DFT results

gaseous FeCpH(CO), name: carbonyl(cyclopentadienyl)hydridoiron
functional: binary-encounter-Bethe (BEB) theory on Hartree-Fock orbitals with an ωB97M-V threshold
remark: not checked against measurements; Hartree-Fock's electronic state may differ from DFT's
total ionization cross section at an incident electron energy of 50 eV: 14.6 Å²
total ionization cross section at an incident electron energy of 70 eV: 15.9 Å²
total ionization cross section at an incident electron energy of 100 eV: 15.9 Å²
total ionization cross section at an incident electron energy of 200 eV: 13.3 Å²
total ionization cross section at an incident electron energy of 500 eV: 8.18 Å²
total ionization cross section at an incident electron energy of 1000 eV: 5.08 Å²

gaseous GeCl(NMe2)2, name: chlorobis(dimethylamido)germanium
functional: binary-encounter-Bethe (BEB) theory on Hartree-Fock orbitals with an ωB97M-V threshold
remark: not checked against measurements; its ionization threshold is unsure
total ionization cross section at an incident electron energy of 50 eV: 20.2 Å²
total ionization cross section at an incident electron energy of 70 eV: 21.4 Å²
total ionization cross section at an incident electron energy of 100 eV: 20.8 Å²
total ionization cross section at an incident electron energy of 200 eV: 16.4 Å²
total ionization cross section at an incident electron energy of 500 eV: 9.54 Å²
total ionization cross section at an incident electron energy of 1000 eV: 5.76 Å²

gaseous TaMe, name: methyltantalum
functional: binary-encounter-Bethe (BEB) theory on Hartree-Fock orbitals with an ωB97M-V threshold
remark: not checked against measurements; Hartree-Fock's electronic state may differ from DFT's
total ionization cross section at an incident electron energy of 50 eV: 9.22 Å²
total ionization cross section at an incident electron energy of 70 eV: 9.17 Å²
total ionization cross section at an incident electron energy of 100 eV: 8.54 Å²
total ionization cross section at an incident electron energy of 200 eV: 6.45 Å²
total ionization cross section at an incident electron energy of 500 eV: 3.67 Å²
total ionization cross section at an incident electron energy of 1000 eV: 2.20 Å²